| Compound | Space group | Case | Method | Remark | ΔE_f [eV per atom] |
|---|---|---|---|---|---|
| Mo1 Nb1 S1 Se3 | P3m1 | - | r2SCAN+rVV10 | - | -0.9 |
| Ca2 Ir1 Mn1 O6 | P21/c | - | PBE+U | - | -2.3 |
| Hf1 Nb1 Si4 Zr2 | Pmm2 | - | GGA-PBEsol | - | -0.5 |
| Nb1 Ru1 | R-3m | - | GGA-PBE | - | 0.1 |
| hexagonal InGaO3 | P63/mmc | - | RPBE | doubtful: it includes the strain energy of another functional's geometry | -1.5 |
| Al1 As1 Ga1 N1 | Cm | Cm ordering, 56% unlike pairs | GGA-PBEsol | - | -0.3 |
| B1 Ga1 In1 N3 | P3m1 | - | GGA-PBE | doubtful: it includes the strain energy of another functional's geometry | 0.0 |
| C4 Nb5 Ti3 | P3m1 | - | GGA-PBE | - | -0.5 |
| C1 Cr1 N1 Ti1 | P4/mmm | - | MACE-MPA-0 (machine-learned potential) | not the ground state | -0.7 |
| CdPbSSe | R3m | - | GGA-PBEsol | - | -0.4 |
| Ga2 In1 P3 | Imm2 | - | LDA | - | -0.3 |
| Hf3Co3Ge2Si | P-62m | - | GGA-PBE | doubtful: it includes the strain energy of another functional's geometry | -0.6 |
| ordered Zr0.5Ti0.5Si0.5Ge0.5 | Pmm2 | - | GGA-PBEsol | - | -0.6 |
| F8 Hg3 Ni1 | Cmcm | - | PBE+U | - | -1.8 |
| ordered WS1.5Te0.5 | P-6m2 | P3m1 ordering, 15% unlike pairs | r²SCAN | doubtful: it includes the strain energy of another functional's geometry | -0.6 |
| MgCd2ZnS4 | P3m1 | - | BLYP | doubtful: it includes the strain energy of another functional's geometry | -1.1 |
| Ca2TiSnO6 | Pmm2 | - | r²SCAN | doubtful: it includes the strain energy of another functional's geometry | -2.9 |
| Hf1 Mo1 N2 | P-6m2 | - | SCAN | - | -1.0 |
| C1 Ca1 Ge1 O1 | P3m1 | - | MACE-MPA-0 (machine-learned potential) | - | -0.3 |
| Al3As2Sb | P3m1 | - | GGA-PBEsol | - | -0.3 |
| Ni1 Pd1 W2 | Pmmm | - | GGA-PBE | - | 0.1 |
| HfTa3Si4 | Pmm2 | - | SCAN | doubtful: it includes the strain energy of another functional's geometry | -0.3 |
| In1 N6 Sc4 Y1 | Cm | - | PET-OMat-S (machine-learned potential) | - | -1.5 |
| V4HCl | P-1 | - | r²SCAN | doubtful: it includes the strain energy of another functional's geometry | 0.0 |
| Cl2 Nb1 P2 W1 | P-6m2 | - | PBE+D3(BJ) | - | -0.1 |
| antiperovskite Co4N | - | ferromagnetically ordered | r2SCAN+rVV10 | doubtful: it includes the strain energy of another functional's geometry | 0.1 |
| Cd3 Se1 Te2 | P63mc | - | SevenNet-l3i5 (machine-learned potential) | - | -0.5 |
| Cu1 In10 Mn3 | P63/mmc | - | GGA-PBE | - | 0.1 |
| MgTl2CrF7 | Ima2 | - | PBE+U | - | -2.9 |
| Mo2 O3 S3 | C2/m | - | GGA-PBE | doubtful: it includes the strain energy of another functional's geometry | -0.9 |
| HfRhGe | P-62m | - | SevenNet-l3i5 (machine-learned potential) | - | -0.9 |
| CoCuAl2 | Cmmm | - | LDA | - | -0.3 |